Computed values

Within ωB97M-V/SMD//B3LYP-D4, the aqueous cleavage of the Si-N bond of Si(OH)3-NH2 (a cluster model of silicon nitride) by acid hydrolysis with H3O⁺ (3 further explicit waters, etchant at 1 mol/L, associative path) (remark: this method missed its lab check) is found to have a Gibbs energy of the reactant complex relative to the separated reactants (25 °C) of -8.0 kJ/mol, a Gibbs energy of the first transition state relative to the separated reactants (Si-O forms, 25 °C) of -1.6 kJ/mol, a Gibbs energy of the first intermediate relative to the separated reactants (adduct, 25 °C) of -12.7 kJ/mol, a Gibbs energy of the second intermediate relative to the separated reactants (adduct, 25 °C) of 2.7 kJ/mol, a Gibbs energy of the third transition state relative to the separated reactants (Si-N breaks, 25 °C) of 16.2 kJ/mol and a Gibbs energy of the product complex relative to the separated reactants (25 °C) of -70.5 kJ/mol.

Within PBE0-D3(BJ)/SMD//B3LYP-D4, the aqueous cleavage of the Si-Si bond of SiH2(OH)-SiH2CH3 (a cluster model of carbon-doped silicon) by OH⁻ (1 M etchant, 3 more waters treated explicitly, associative channel) (remark: this method missed its lab check) is found to have a Gibbs energy of the reactant complex relative to the separated reactants (25 °C) of -12.0 kJ/mol, a Gibbs energy of the first transition state relative to the separated reactants (Si-O forms, 25 °C) of 46.6 kJ/mol, a Gibbs energy of the intermediate relative to the separated reactants (adduct, 25 °C) of 23.0 kJ/mol, a Gibbs energy of the second transition state relative to the separated reactants (Si-Si breaks and H transfer, 25 °C) of 55.8 kJ/mol and a Gibbs energy of the product complex relative to the separated reactants (25 °C) of -95.9 kJ/mol.

Within PBE0-D3(BJ)/SMD//B3LYP-D4, the aqueous cleavage of the Si-N bond of Si(NH2)3-NHSiH3 (a cluster model of silicon nitride) by HF with H3O⁺ (3 further explicit waters, etchant at 1 mol/L, its parts already together, associative path) (remark: this method missed its lab check) is found to have a Gibbs energy of the reactant complex relative to the separated reactants (25 °C) of -44.4 kJ/mol, a Gibbs energy of the first transition state relative to the separated reactants (Si-F forms, 25 °C) of -22.6 kJ/mol, a Gibbs energy of the first intermediate relative to the separated reactants (adduct, 25 °C) of -110.2 kJ/mol, a Gibbs energy of the second transition state relative to the separated reactants (Si-O forms, 25 °C) of -73.4 kJ/mol, a Gibbs energy of the second intermediate relative to the separated reactants (adduct, 25 °C) of -83.9 kJ/mol and a Gibbs energy of the third transition state relative to the separated reactants (2 H transfers, 25 °C) of -82.4 kJ/mol.

aqueous-phase Ge–H bond breaking by the HF₂⁻ ion in GeH(GeH₃)₂-H (a molecular model of germanium) (extra explicit H2O: 4, etchant: 1 mol/L, pathway: direct, no adduct) was studied in PBE0-D3(BJ)/SMD//B3LYP-D4 (remark: this method missed its lab check), where its Gibbs energy of the reactant complex relative to the separated reactants (25 °C) equals 25.5 kJ/mol, its Gibbs energy of the transition state relative to the separated reactants (Ge-F forms, Ge-H breaks and H transfer, 25 °C) equals 133.8 kJ/mol and its Gibbs energy of the product complex relative to the separated reactants (25 °C) equals 36.4 kJ/mol.

Within ωB97M-V/C-PCM//B3LYP-D4, neutral aqueous hydrolysis of SiH₂(GeH₃)–GeH₃ (a cluster mimicking SiGe) at the Si–Ge bond (model with 3 extra explicit waters, reacting associatively in pure water) (remark: this method missed its lab check) is found to have a Gibbs energy of the reactant complex relative to the separated reactants (25 °C) of 34.8 kJ/mol, a Gibbs energy of the first intermediate relative to the separated reactants (adduct, 25 °C) of 120.2 kJ/mol, a Gibbs energy of the second transition state relative to the separated reactants (Si-Ge breaks, 25 °C) of 130.0 kJ/mol, a Gibbs energy of the second intermediate relative to the separated reactants (with the bond broken and a new group on the center, 25 °C) of 114.6 kJ/mol, a Gibbs energy of the third transition state relative to the separated reactants (2 H transfers, 25 °C) of 112.4 kJ/mol and a Gibbs energy of the product complex relative to the separated reactants (25 °C) of -29.1 kJ/mol.

Within r2SCAN-D4/SMD//B3LYP-D4, the wet-etch step in which HF in water breaks the Ge-Si bond of the SiGe cluster model Ge(SiH₃)₂(OH)-SiH₃ (extra explicit H2O: 3, etchant: 1 mol/L, pathway: direct, no adduct) (remark: this method missed its lab check) is found to have a Gibbs energy of the reactant complex relative to the separated reactants (25 °C) of 14.9 kJ/mol, a Gibbs energy of the transition state relative to the separated reactants (Ge-F forms, Ge-Si breaks and 2 H transfers, 25 °C) of 150.0 kJ/mol and a Gibbs energy of the product complex relative to the separated reactants (25 °C) of 0.5 kJ/mol.

Within ωB97M-V/C-PCM//B3LYP-D4, hydrolytic cleavage of the boron–nitrogen bond of the SiBN model compound B(OH)₂-NHSiH₃ facilitated by aqueous H₃PO₄ (1 M etchant, 3 more waters treated explicitly, associative channel) (remark: this method missed its lab check) is found to have a Gibbs energy of the reactant complex relative to the separated reactants (25 °C) of 28.0 kJ/mol, a Gibbs energy of the first transition state relative to the separated reactants (B-O forms, 25 °C) of 72.3 kJ/mol, a Gibbs energy of the first intermediate relative to the separated reactants (adduct, 25 °C) of 40.4 kJ/mol, a Gibbs energy of the second intermediate relative to the separated reactants (adduct, 25 °C) of 17.3 kJ/mol, a Gibbs energy of the third transition state relative to the separated reactants (B-N breaks, 25 °C) of 30.8 kJ/mol and a Gibbs energy of the product complex relative to the separated reactants (25 °C) of -17.7 kJ/mol.

Within ωB97M-V/C-PCM//B3LYP-D4, Hf–O bond cleavage by F⁻ in the hafnium silicate cluster model HfF₃-OSi(OH)₃ in aqueous solution (3 added explicit waters, c(etchant) = 1 mol/L, via initial addition of the new group to the metal) (remark: this method missed its lab check; includes the metal's uptake of water; the metal may hold too few waters; forms with a further bridge, which can be much lower, were left out) is found to have a Gibbs energy of the reactant complex relative to the separated reactants (25 °C) of -147.7 kJ/mol, a Gibbs energy of the first transition state relative to the separated reactants (Hf-F forms, 25 °C) of -114.7 kJ/mol, a Gibbs energy of the first intermediate relative to the separated reactants (with the bond whole and a new group other than water on the metal, 25 °C) of -176.6 kJ/mol, a Gibbs energy of the second transition state relative to the separated reactants (2 H transfers, 25 °C) of -134.9 kJ/mol, a Gibbs energy of the second intermediate relative to the separated reactants (with the bond whole and a new group other than water on the metal, 25 °C) of -147.6 kJ/mol and a Gibbs energy of the product complex relative to the separated reactants (25 °C) of -153.6 kJ/mol.

the aqueous cleavage of the Si-O bond of Si(OH)3-OSi(OH)3 (a cluster model of SiO2) by acid hydrolysis with H3O⁺ (1 further explicit water, etchant at 1 mol/L, associative path) was studied in ωB97M-V/SMD//B3LYP-D4 (remark: this method missed its lab check; with so few waters the separated reactants lie too high, so the etchant seems too reactive), where its Gibbs energy of the reactant complex relative to the separated reactants (25 °C) equals 22.7 kJ/mol, its Gibbs energy of the intermediate relative to the separated reactants (adduct, 25 °C) equals 73.9 kJ/mol, its Gibbs energy of the second transition state relative to the separated reactants (Si-O breaks and H transfer, 25 °C) equals 83.0 kJ/mol and its Gibbs energy of the product complex relative to the separated reactants (25 °C) equals 43.9 kJ/mol.

Within ωB97M-V/SMD//B3LYP-D4, hydrolytic cleavage of the silicon–oxygen bond of the SiO₂ model compound Si(OSiH₃)₂(OH)-OSiH₃ facilitated by aqueous NH₃ (1 M etchant, 3 more waters treated explicitly, associative channel) (remark: this method missed its lab check) is found to have a Gibbs energy of the reactant complex relative to the separated reactants (25 °C) of 16.3 kJ/mol, a Gibbs energy of the first transition state relative to the separated reactants (Si-O forms and H transfer, 25 °C) of 57.0 kJ/mol, a Gibbs energy of the intermediate relative to the separated reactants (adduct, 25 °C) of 34.7 kJ/mol, a Gibbs energy of the second transition state relative to the separated reactants (Si-O breaks, 25 °C) of 58.6 kJ/mol and a Gibbs energy of the product complex relative to the separated reactants (25 °C) of 23.6 kJ/mol.

Within ωB97M-V/SMD//B3LYP-D4, the aqueous cleavage of the In-O bond of In(OH)2(H2O)-OZn(OH)(H2O)2 (a cluster model of an oxide of In, Ga, Zn or Sn, such as IGZO or ITO) by HF with H3O⁺ (1 M pre-complexed etchant, +3 explicit H2O, new metal-ligand bond forms first) (remark: this method missed its lab check; includes the metal's uptake of water; the metal may hold too few waters; forms with a further bridge, which can be much lower, were left out) is found to have a Gibbs energy of the reactant complex relative to the separated reactants (25 °C) of -106.2 kJ/mol, a Gibbs energy of the first transition state relative to the separated reactants (In-F forms, 25 °C) of -75.7 kJ/mol, a Gibbs energy of the first intermediate relative to the separated reactants (with the bond whole and a new group other than water on the metal, 25 °C) of -110.5 kJ/mol, a Gibbs energy of the second transition state relative to the separated reactants (2 H transfers, 25 °C) of -66.1 kJ/mol, a Gibbs energy of the second intermediate relative to the separated reactants (with the bond whole and a new group other than water on the metal, 25 °C) of -68.8 kJ/mol and a Gibbs energy of the product complex relative to the separated reactants (25 °C) of -86.0 kJ/mol.

Within PBE0-D3(BJ)/SMD//B3LYP-D4, water attack on the SiN_x model cluster Si(OH)₃-NHSiH₃ in the aqueous phase with rupture of the Si–N bond (model with 3 extra explicit waters, reacting associatively in pure water) (remark: this method missed its lab check) is found to have a Gibbs energy of the reactant complex relative to the separated reactants (25 °C) of 7.0 kJ/mol, a Gibbs energy of the first transition state relative to the separated reactants (Si-O forms and 2 H transfers, 25 °C) of 83.7 kJ/mol, a Gibbs energy of the intermediate relative to the separated reactants (adduct, 25 °C) of 27.6 kJ/mol and a Gibbs energy of the product complex relative to the separated reactants (25 °C) of -23.9 kJ/mol.

Within r2SCAN-D4/SMD//B3LYP-D4, the aqueous cleavage of the Si-N bond of SiF3-N(SiH3)2 (a cluster model of silicon nitride) by HF with H3O⁺ (3 further explicit waters, etchant at 1 mol/L, its parts already together, associative path) (remark: this method missed its lab check) is found to have a Gibbs energy of the reactant complex relative to the separated reactants (25 °C) of 32.5 kJ/mol, a Gibbs energy of the first transition state relative to the separated reactants (Si-F forms and H transfer, 25 °C) of 47.1 kJ/mol, a Gibbs energy of the first intermediate relative to the separated reactants (adduct, 25 °C) of 33.3 kJ/mol, a Gibbs energy of the second transition state relative to the separated reactants (H transfer, 25 °C) of 33.8 kJ/mol, a Gibbs energy of the second intermediate relative to the separated reactants (adduct, 25 °C) of 4.1 kJ/mol and a Gibbs energy of the third transition state relative to the separated reactants (Si-N breaks, 25 °C) of 12.3 kJ/mol.

Within ωB97M-V/C-PCM//B3LYP-D4, the aqueous cleavage of the Ti-N bond of Ti(NH2)3-NHTi(NH2)3 (a cluster model of a nitrogen-rich nitride of Ti) by OH⁻ (3 further explicit waters, etchant at 1 mol/L, hydrolysis) (remark: this method missed its lab check; includes the metal's uptake of water; the metal may hold too few waters; forms with a further bridge, which can be much lower, were left out) is found to have a Gibbs energy of the reactant complex relative to the separated reactants (25 °C) of -259.6 kJ/mol, a Gibbs energy of the transition state relative to the separated reactants (Ti-N breaks, 25 °C) of -226.4 kJ/mol and a Gibbs energy of the product complex relative to the separated reactants (25 °C) of -257.0 kJ/mol.

Ge–Ge bond scission by OH⁻ in water for the germanium model cluster GeH(GeH₃)₂–GeH₃ (extra explicit H2O: 3, etchant: 1 mol/L, pathway: direct, no adduct) was studied in LC-ωPBE-D3(BJ)/SMD//B3LYP-D4 (remark: this method missed its lab check), where its Gibbs energy of the reactant complex relative to the separated reactants (25 °C) equals 29.5 kJ/mol, its Gibbs energy of the intermediate relative to the separated reactants (with the bond broken and a new group on the center, 25 °C) equals 106.6 kJ/mol, its Gibbs energy of the second transition state relative to the separated reactants (H transfer, 25 °C) equals 125.1 kJ/mol and its Gibbs energy of the product complex relative to the separated reactants (25 °C) equals 43.4 kJ/mol.

neutral aqueous hydrolysis of SiH(OH)₂–GeH₃ (a cluster mimicking SiGe) at the Si–Ge bond (model with 3 extra explicit waters, reacting associatively in pure water) was studied in ωB97M-V/SMD//B3LYP-D4 (remark: this method missed its lab check), where its Gibbs energy of the reactant complex relative to the separated reactants (25 °C) equals 8.6 kJ/mol, its Gibbs energy of the first intermediate relative to the separated reactants (adduct, 25 °C) equals 52.2 kJ/mol, its Gibbs energy of the second transition state relative to the separated reactants (Si-Ge breaks, 25 °C) equals 74.4 kJ/mol, its Gibbs energy of the second intermediate relative to the separated reactants (with the bond broken and a new group on the center, 25 °C) equals 63.6 kJ/mol, its Gibbs energy of the third intermediate relative to the separated reactants (with the bond broken and a new group on the center, 25 °C) equals 49.0 kJ/mol and its Gibbs energy of the product complex relative to the separated reactants (25 °C) equals -87.0 kJ/mol.